| Formula | Case | Method | Remark | Mean size of the quadrupole coupling C_Q of ⁶⁷Zn (over all) [MHz] | Mean size of the quadrupole coupling C_Q of ⁶⁷Zn (over the 21 bonded to 4 O) [MHz] |
|---|---|---|---|---|---|
| InGaZnO₄ quenched into the amorphous state at 270 K ps⁻¹ | 24 Zn atoms, sample 1, generated by quenching, no defect introduced | r2SCAN | such values missed their lab check; a learned potential made the glass | 24.0 | 22.7 |